| formula | symmetry | system | functional | remark | result |
|---|---|---|---|---|---|
| CrIrO4 | No. 109 | double counting: following, kelvin: 600 | r2SCAN+DMFT at 600 K | - | magnetic ions' share of the states at the poorer edge of the gap by DMFT, taken as 0 if there is no gap or a wide band sets it 0.00 % |
| Ru on BeTe(110) | - | - | r2SCAN with HSE06 band edges | this method failed a lab check: a barrier's change between two contacts on one III–V crystal; this method failed a lab check: a barrier's change between two nitrides or other such compounds on Si or Ge | electron barrier 1.43 eV; hole barrier 0.979 eV |
| bilayer with SnO on top of In2Se3-oct | - | - | r2SCAN+rVV10 | - | binding energy 11.2 meV/Å²; spacing 3.79 Å; interface dipole -0.266 eV |
| cuprite Cu2O(110) covered by tetragonal PbTiO3(100) | - | - | r2SCAN+rVV10 with HSE06 band edges | - | valence offset (film less substrate) -1.27 eV; conduction offset (film less substrate) -0.369 eV |
| Fd-3m LaRh2(100) on Cm AlGa3N4(010) [wurtzite (11-20)] | - | - | r2SCAN+rVV10 with HSE06 band edges | this method failed a lab check: a barrier's change between two metals on one substrate | electron barrier 1.68 eV; hole barrier 2.06 eV |
| trigonal La2O3(0001) covered by tetragonal K2PtCl4(100) | - | - | r2SCAN+rVV10 with HSE06 band edges | - | valence offset (film less substrate) 0.560 eV; conduction offset (film less substrate) -1.64 eV |
| hexagonal VB2(10-12)/cubic CdSe(110) interface | - | - | r2SCAN+rVV10 with HSE06 band edges | this method failed a lab check: a barrier's change between two metals on one substrate | electron barrier -0.295 eV; hole barrier 1.69 eV |
| P63/mmc Ta3AlC2(0001) on I-42d CuAlS2(101) | - | - | r2SCAN+rVV10 with HSE06 band edges | this method failed a lab check: a barrier's change between two metals on one substrate | electron barrier 1.36 eV; hole barrier 1.78 eV |
| cubic NiAl(111) on top of γ-Sr2GeSe4(100) | - | - | r2SCAN+rVV10 | this method failed a lab check: work of separation | work of separation 0.889 J/m² |
| bcc Nb(100) on top of rhombohedral KLaO2(10-14) | - | - | r2SCAN+rVV10 | - | shortest distance across 2.06 Å; interface dipole 3.03 eV |
| Hf2Si | I4/mcm | - | DFT-r2SCAN | - | strain at the best match to diamond(001) that keeps its symmetry 23.2 %; smallest cell that fits diamond(001) within 2% 190 Å²; strain at the best simple match to diamond(001) that keeps its symmetry 23.2 %; strain at the best simple match to diamond(001) 8.6 % |
| rhombohedral RbYS2(0001) covered by rock-salt MgO(100) | - | - | r2SCAN+rVV10 with HSE06 band edges | - | valence offset (film less substrate) -3.92 eV; conduction offset (film less substrate) -0.445 eV |
| cubic TaN(100) on top of trigonal Te(10-10), fit 2 | - | - | r2SCAN+rVV10 | this method failed a lab check: work of separation | work of separation 1.66 J/m² |
| cubic PbTiO3(100) on top of monoclinic Ba2ZnO3(001) | - | - | r2SCAN+rVV10 | - | work of separation 1.79 J/m²; shortest distance across 1.84 Å; interface dipole 1.56 eV |
| rhombohedral RbPrSe2(0001) covered by trigonal SnS2(0001), fit 2 | - | - | r2SCAN+rVV10 with HSE06 band edges | 4f levels left out | valence offset (film less substrate) -1.91 eV; conduction offset (film less substrate) -2.14 eV |
| AlPt in contact with a-HfO2 | - | - | DFT-r2SCAN | a learned potential made the glass | work function of the parted electrode 4.38 eV; unrelaxed work of separation 2.06 J/m² |